[optB88-vdW//rev-vdW-DF2] Langmuir–Hinshelwood step RhF6* + Al* → RhF5* + AlF* on the (111) surface of Rh precovered with 11.9 Al per nm², 1.01 nm² surface supercell (remark: the same calculation in rev-vdW-DF2 missed its lab check on clean surfaces' barriers; it may split as it lands; the surface itself rearranges; the layer rearranges into a higher form than its reference, and a lower one may exist; the search may have missed a lower arrangement of the layer; the saddle is mainly another motion than the bond's breaking; further bonds break past the saddle): energy barrier measured from the isolated adsorbed reactants = 0.33 eV
[r2SCAN-D4/SMD//B3LYP-D4] aqueous-phase hydrolysis of the Si-O linkage by water in the Si(OH)2F-OSi(OH)3 cluster representing SiO2, in neat water with 2 additional explicit waters, associative route (remark: this method missed its lab check; the change with temperature is unreliable): common logarithm of the transition-state theory (TST) rate per bond per second in pure water at 80 °C = 4.3, common logarithm of the transition-state theory (TST) rate per bond per second in pure water at 160 °C = 3.9
[optB86b-vdW on r2SCAN geometries] ZrC [Fm-3m], Ni interstitial (remark: not checked against measurements): solution energy of Ni relative to bulk Ni = 4.38 eV
[r2SCAN] Br diffusion along the coincidence-site-lattice interface between Rh(111) and Al-terminated α-Al2O3(0001), 3:1 surface unit cells, twist angle 30°, in-plane strain in Al2O3 of -2.2% and -2.2% (remark: this method missed its lab check; an idealized interface; the cell's two interfaces act on each other across the thin layer): E(substitutional Br) − E(most stable Br state there) = 0.50 eV, excess energy of the Br_Rh–V_Rh defect complex over the most favorable Br state there = 0.00 eV
[r2SCAN + transition-state theory] H interstitial in amorphous InGaZnO4 (cooling rate 3 K/ps), 168-atom cell, configuration 8 (remark: a learned potential made the glass; not checked against measurements): proton/deuteron diffusivity ratio (100 °C) = 1.0, proton/deuteron diffusivity ratio (200 °C) = 1.0
[RPBE//rev-vdW-DF2] SiH2I2* → SiHI2* + H* on Br-precovered, Si-terminated TaSi2(10-12) (7.9 Br/nm²), 1.53 nm² surface supercell (remark: the surface itself rearranges; an adsorbed state may be short-lived; it may split as it lands; the layer has a lower arrangement that the search missed; the layer rearranges into a higher form than its reference, and a lower one may exist; may include a further rebuilding of the surface; the barrier may be far too high, as the top wasn't joined to the reactant; no saddle, as the path falls straight to the products; the reactant is unbound in this method, so this means little): forward barrier on the proposed reaction coordinate, measured from the adsorbed reactant = 3.43 eV
[r2SCAN+rVV10//rev-vdW-DF2] Si3H8* → SiH3SiH2SiH2* + H* step on Co/Si-terminated CoSi(100) carrying 3.2 preadsorbed N,N'-dimethylacetamidinate (Me-amd) ligands per nm², 1.56 nm² cell, Me-amd: N,N'-dimethylacetamidinate (remark: the same calculation in rev-vdW-DF2 missed its lab check on clean surfaces' barriers; the layer rearranges into a lower form than its reference; the layer has a lower arrangement that the search missed; the slab's lower magnetic state isn't used): reverse barrier referenced to the products adsorbed separately = 0.91 eV
[r2SCAN] interstitial O near the interface of amorphous La2O3 on amorphous SiO2, 1.8 Å into the amorphous La2O3 from interface 1, bonded to 4 La at charge +2, bonded to 4 La at charge -2, Fermi level at the VBM of amorphous La2O3, against O2 molecules (remark: one site in one model; the defect moves or rebonds away from this site; not converged with the cell's size; not checked against measurements): ΔE_f, charge state +1 = -0.77 eV, ΔE_f, charge state 0 = -0.55 eV
[PBEsol] diffusion of the pair of substitutional Ge and a vacancy on Al sites along the Σ5 (210)[001] symmetric tilt grain boundary in L12 Al3Sc (remark: not checked against measurements): barrier height for diffusive migration along [001] = 1.01 eV, barrier height for diffusive migration along [1-20] = 1.01 eV, lowest-direction migration energy relative to bulk = -0.14 eV, migration barrier in the easiest direction minus the bulk's, plus the segregation energy = -1.42 eV
[LAK on r2SCAN geometries] amorphous Ga-Zn oxide (Ga:Zn = 1:5), O atom (bonded to 1 Ga and 2 Zn; 2.98 Å from the defect) at an O vacancy holding one H (charge -1; as H on metal; the missing O was bonded to 1 Ga and 3 Zn; nearest metals Ga at 1.6 Å, Zn at 1.8 Å, Zn at 2.1 Å, Zn at 2.7 Å and Ga at 3.2 Å) (remark: such values missed their lab check; a learned potential made the glass; metals trap two of the electrons, and in HSE06 such forms are almost never as stable as charge +1): ¹⁷O quadrupole coupling C_Q (eQV_zz/h) = 4.33 MHz
[HSE06] Mg3CdTe4 [P-43m], Ru interstitial, ordered phase of the alloy (remark: a lower state may be missing; this method missed its lab check on levels): ZPL position for hole capture by a center of charge 0 = 1.59 eV, Franck-Condon shift d_FC for capture of a hole by a center of charge 0 = 0.49 eV, PL peak position for radiative hole capture by the 0 charge state = 1.10 eV, emission FWHM at room temperature for hole capture in charge state 0 = 0.38 eV
[r2SCAN+rVV10] amorphous SiO2 surface model (OH coverage = 4.1 nm⁻²), band of the bend of OH bonded to Si (the higher in wavenumber of 2 such; one mode per cell) at the reacting site after the step O-H* + SiMe3Cl → O-SiMe3* + HCl, 1.5 nm² supercell (remark: not checked against measurements; one small patch, and a learned potential made the glass; the product may have lower forms): integrated IR absorption intensity per cell, polarised along the surface normal = 48 km/mol
[PBEsol] Pca2₁ HfO2 with 6.25% In on cation sites, compensated by vacancies on 1.56% of O sites, uniform switching with polar-spacer interchange, (111) film, ε_biax = 0%, one quasirandom Hf30In2O63 cell (remark: not checked against measurements): relative energy of the reversed state (initial state = 0, dopants not redistributed) = 9.1 meV per formula unit, c-axis spontaneous polarization, half the polarization change on switching = 50.5 μC cm⁻²
[RPBE on r2SCAN geometries] substitutional Ti on the Ni site in amorphous Ni60Nb40, site average (remark: not checked against measurements; a learned potential made the glass; only 2 sites gave a value): E_sub with μ_Ti and μ_Ni set to the bulk elements = 0.51 eV
[HSE06] AlN, substitutional Hf impurity at the Al site paired with an Al-site vacancy, charge +1, spin 3/2, about Cs symmetry, nucleus: Al with 4 N at 1.87 to 1.89 Å, 1.89 Å from the atom with the most spin, mean of 2 alike (remark: the ground state is unsure; the isotropic part lacks core polarization): a_iso(²⁷Al) = -8.45 MHz, b(²⁷Al) = (A_∥ − A_iso)/2 = 0.47 MHz
[ωB97M-V//ωB97X-D3(BJ)] gaseous ScCl3(NCMe), name: (acetonitrile)trichloroscandium: r.m.s. radius of the captured electron's orbital in the anion after structural rearrangement = 1.8 Å